{"formula": "WPd4Au", "sg": "Pmmm, No. 47", "xc": "DFT (r2SCAN)", "average partial charge on tungsten by Bader partitioning [e]": 0.98, "average partial charge on palladium by Bader partitioning [e]": -0.20, "average partial charge on gold by Bader partitioning [e]": -0.17}